Calculated properties

| Crystal | Symmetry | Case | Theory | Result |
|---|---|---|---|---|
| Mn2O6Te | P31m | - | DFT-PBE | largest site-resolved magnetic moment 2.16 μ_B; magnetization 0.00 T; energy of the lowest non-ferromagnetic order relative to the ferromagnetic state -77 meV per magnetic atom |
| Bi2ZnCa2 | Pmma | - | DFT-r2SCAN | theoretical energy band gap 0.0 eV |
| Tc2MnB3 | Pnma | - | DFT-r2SCAN | shear modulus of elasticity 137 GPa; E 356 GPa |
| InAgP2Se6 | P-31c | - | r2SCAN+rVV10 | reaction energy for release of solid selenium 0.28 eV per Se atom; first-step mass loss due to Se release 44.5 % |
| Ti3O2 | Cmmm | - | DFT-PBE | mass density 5.01 g/cm³; energy above the convex hull of competing phases 71 meV atom⁻¹; atomisation energy per atom 6.43 eV atom⁻¹; DOS(EF) 0.44 per eV per atom |
| Co2Li | Fd-3m | - | DFT-PBE | largest site-resolved magnetic moment 1.69 μ_B; magnetization 0.96 T; spin polarization ratio at the Fermi energy (absolute value) 65 %; energy of the lowest non-ferromagnetic order relative to the ferromagnetic state 109 meV per magnetic atom |
| AlMnB | Cmcm | double counting: fixed, kelvin: 600 | PBEsol+DMFT at 600 K with a fixed double counting, paramagnetic | Eg (DMFT, paramagnetic) 0.0 eV; m*/m_band (DMFT) 2.7; electronic specific heat coefficient γ per formula unit from dynamical mean-field theory 24.8 mJ/(mol K²); largest dynamically screened local magnetic moment along a single axis in the paramagnetic phase (DMFT) 1.1 μ_B; maximum instantaneous local moment along a single axis (DMFT) 2.16 μ_B |
| GdCu | Pm-3m | - | DFT-r2SCAN | magnetic moment 0.0 Bohr magnetons per atom |